First-principles data

Crystal	Case	Functional	Remark	Weight of the assigned motion in the band [%]
amorphous SiO$_{2}$ surface model (OH coverage = 4.1 nm⁻²)	band of the symmetric Si-C stretch of CH3 bonded to Si (mixed with the motion of the slab's own bonds; one mode per cell) at the reacting site after the step O-H* + SiMe3(NMe2) → O-SiMe2(NMe2)* + CH4, 1.5 nm² cell	r2SCAN+rVV10	one small patch, and a learned potential made the glass; noisy force constants; the product may have lower forms; less sure, as it couples to atoms that were held	16